Calculated properties

crystal, symmetry, case, functional, remark, volume per atom [Å³/atom]
NbCoNiAl, "F-43m, no. 216", (001) plane strained biaxially by -1.5%, LDA, doubtful, 12.4